According to HISS, a Si dangling bond (backed by two Si and one O) with As in place of the Si near the interface of HfO2/SiO2 on Si(001) (0.6 Å below the upper SiO2/Si(001) interface (interface 1), in the Si) (remark: one site in one model; shallow levels aren't counted) has a stable charge across the gap of Si of 0.00 e.
At the TASK level, a Si dangling bond (backed by three O) near the interface of SiO2 on Si(001) under 1.5% biaxial compression (3.3 Å into the amorphous SiO2 from interface 2) (remark: one site in one model; shallow levels aren't counted) shows a stable charge across the gap of Si of 0.00 e.
According to HSE06, a threefold-coordinated Si defect (bonded to three Si) to which Cl is added, near the interface of HfO2 on (001)-oriented Si (0.6 Å below the upper HfO2/Si(001) interface (interface 1), in the Si) (remark: one site in one model; shallow levels aren't counted; a lower structure may be missing) has a stable charge across the gap of Si of 0.00 e.
At the r²SCAN level, interstitial O near the interface of Si4O5N2 on Si(001) (0.8 Å into the Si from interface 2, bonded to 2 Si at charge 0) (remark: one site in one model; shallow levels aren't counted) shows a stable charge across the gap of Si of 0.00 e.
According to r²SCAN, an O vacancy near the interface in Hf0.5Zr0.5O2/SiO2/Si(001) (0.8 Å into the amorphous SiO2 from interface 3, the second interface of SiO2 with Hf0.5Zr0.5O2, at a site bonded to 1 Hf + 1 Si + 1 Zr) (remark: one site in one model; shallow levels aren't counted; the defect moves or rebonds away from this site) has a stable charge across the gap of Si of 0.00 e.